Calculations on brannerite-type O6V2Zn in C2/m with r2SCAN yield an electron Frohlich coupling of 3.48, an electron polaron binding of 224 meV, an electron polaron mass of 8.9 m_e and a hole polaron mass of 2.8 m_e.

Calculations on Ba4In2Te2S5 in P4/mbm with r2SCAN+rVV10 and r2SCAN yield an electron Frohlich coupling of 3.59 and an electron polaron binding of 100 meV.

With r2SCAN, we obtain for monoclinic CsNbO3 in P2_1/c an electron Frohlich coupling of 9.88.